Calculated properties

At the OFR2 level, Hf2PdCu2 [P4/mbm, no. 127] shows an electronic DOS in a window of about ±0.2 eV centered on the Fermi energy of 0.754 states/eV per atom.

At the r2SCAN level, Cd substituting for In in Pd3InSn2 [C2/m] (1 in 6) shows an electronic DOS in a window of about ±0.4 eV centered on the Fermi energy of 0.424 states/eV per atom.

At the HSE06 level, a thin film exposing the (10-10) face of SrAl (about 12 Å thick, with In for the outermost Al) shows a computed VBM–CBM gap of 0.00 eV.

At the PET-OMat-S (machine-learned potential) level, a neutral Mo interstitial in TaWMo2Se8 [Cm] (24-atom cell, from the pure elements) (remark: doubtful: it includes the strain energy of another functional's geometry) shows an energy of formation of 1.69 eV.

At the OFR2 level, Lu4ZrTi3O14 [R-3m, no. 166] (remark: doubtful: it includes the strain energy of another functional's geometry) shows an enthalpy of formation of -3.46 eV/atom.

At the PBEsol level, the (0 0 1) surface plane of Sc2As [P4/nmm, no. 129] (22.3 Å film) shows a computed VBM–CBM gap of 0.00 eV.

According to PBEsol, the (0 1 0) surface plane of Zr2NiGe2 [C2/m, no. 12] (7.9 Å film) has an electronic DOS in a window of about ±0.2 eV centered on the Fermi energy of 0.795 states/eV per atom.

According to r2SCAN+rVV10, antimony substituting for sulfur (SbS) in FeSeS [P2_1/c, no. 14] (1 in 8) has a total magnetic moment per cell of 1 Bohr magnetons and a highest spin moment of any atom of 0.548 Bohr magnetons.